Calculated properties

- Ga2Al4O8(O2) (Pnnm): DFT (r2SCAN) formation energy per atom -2.61 eV atom⁻¹
- TiSc₃O₆ (#2): r²SCAN+U formation energy per atom -3.74 eV atom⁻¹
- InHg₂CuS₄ (#31): DFT (r2SCAN) formation energy per atom -0.42 eV atom⁻¹
- Mn₂Er₂O₇ pyrochlore: r²SCAN+U formation energy per atom -2.95 eV atom⁻¹